DFT results

Task: estimate the r²SCAN result for Sr₂CN₂Cl₂ (P3̄m1) (remark: doubtful).
Answer: hole mass (harmonic mean over directions) 3.141 m_e

Q: What does r²SCAN give for C₆H₈Cl₂N₂Ni (P2/c) (external pressure of 1.5 GPa)?
A: The theoretical band gap is 1.14 eV.

Q: What does HSE06 give for K₄LiCuAsSb (Cm)?
A: The energy of formation is -0.49 eV per atom.

Task: estimate the GGA-PBEsol result for Cd₂Mg₄S₅Se (P3m1).
Answer: volume 23.8 Å³ per atom